Calculated properties

Task: estimate the HSE result for a neutral O-site vacancy (V<sub>O</sub>) in Sr<sub>2</sub>Sb<sub>2</sub>O<sub>2</sub>S<sub>3</sub> (C2/m) (supercell size: 27 atoms, reference: pure elements).
Answer: formation energy 3.69 eV

Q: What does GGA-PBEsol give for a neutral Ga-site vacancy (V<sub>Ga</sub>) in Mn<sub>3</sub>Ir<sub>4</sub>Ga intermetallic (Pmmm) (supercell size: 32 atoms, reference: pure elements) (remark: doubtful)?
A: The formation energy is 3.19 eV.